Calculated properties

Q: What does r²SCAN with spin–orbit coupling give for GaFe$_{8}$Ti$_{3}$ (R3m)?
A: The anisotropy constant K is -0.12 MJ/m³ and the MCA energy is -0.015 meV per magnetic atom.

Q: What does r²SCAN with spin–orbit coupling give for V2Ni9Pd (P4/mmm)?
A: The anisotropy constant K is 0.13 MJ/m³ and the MCA energy is 0.11 meV per magnetic atom.

Q: What does r²SCAN with spin–orbit coupling give for CoMg$_{8}$ (I4/mmm)?
A: The anisotropy constant K is 0.059 MJ/m³ and the MCA energy is 0.068 meV per magnetic atom.

Task: estimate the r²SCAN with spin–orbit coupling result for L10 PtCr (P4/mmm).
Answer: anisotropy constant K -12.9 MJ/m³ and MCA energy -2.3 meV per magnetic atom

Task: estimate the r²SCAN with spin–orbit coupling result for hexagonal MnNiGe (P63/mmc).
Answer: anisotropy constant K 0.71 MJ/m³ and MCA energy 0.17 meV per magnetic atom

Q: What does r²SCAN with spin–orbit coupling give for VKRb$_{2}$F$_{6}$ (C2/m)?
A: The anisotropy constant K is 0.0026 MJ/m³ and the MCA energy is 0.0029 meV per magnetic atom.

Q: What does r²SCAN with spin–orbit coupling give for V2Ni3Si (R-3m)?
A: The anisotropy constant K is 0.17 MJ/m³ and the MCA energy is 0.037 meV per magnetic atom.

Task: estimate the r²SCAN with spin–orbit coupling result for In$_{5}$Pd$_{6}$Mn (Cmmm).
Answer: anisotropy constant K 0.044 MJ/m³, MCA energy 0.056 meV per magnetic atom, μ₀H_a 0.43 T, magnetic hardness parameter κ 0.92 and theoretical (BH)_max 13 kJ/m³